Within PBEsol ΔSCF on r2SCAN+rVV10 geometries, a surface Si atom (bonded to O and 2 Si, and to Cl of the adsorbate; 1.5 Å below the adsorbate-free surface's top heavy atom) beside reacted GeCl4 (split into Cl3Ge (on Si) and Cl (on Si)) on Si(100)-(2×1), with one OH and one H on each dimer, and every OH on the same side of the row (coverage 0.85 per nm²) (remark: its lab check passed, but had no case like this; the surface is metastable, as it has a lower form; includes a rearrangement of the slab; other products may be lower) is found to have a Si 2p3/2 BE (vs. E_vac of the adsorbate-free surface, one-point calibration to experiment) of 105.24 eV and a ΔBE(Si 2p3/2) vs. the substrate peak of 1.53 eV.
Within RPBE, a single Ta adatom on Cu(111) under 1.5% of biaxial compression (remark: not checked against measurements) is found to have a hopping barrier along the easiest diffusion direction of 0.037 eV.
Those unreacted O-H bonds that were held in place (4 per cell) around the step O-HfCl3* + H2O2 → O-HfCl2(OOH)* + HCl (earlier: HfCl4 binds at O-H and loses Cl as HCl) on alpha-cristobalite SiO₂ (101) surface carrying 4.9 × 10¹⁴ single silanols/cm² (computational cell 1.6 nm² in area) was studied in finite-field PBEsol (remark: not checked against measurements; the product may have lower forms; each bond is taken as a local mode), where its sum of the infrared intensities of their stretching vibrations after the step, for light polarized along the surface normal equals 164 km/mol.
Within HSE06-D3(BJ)//r2SCAN+rVV10, the reaction CH3* + H* → CH4(g) (recombinative desorption) at two bonded surface atoms (Ga-CH3 and As-H) on (110)-oriented GaAs with an otherwise clean surface and +3.0% in-plane biaxial strain (slab model with a 1.44 nm² lateral cell) (remark: not checked against measurements) is found to have a ΔE to the non-interacting products (reaction energy) of -0.03 eV, a surface reaction energy excluding product desorption of -0.26 eV and a product desorption energy of 0.23 eV.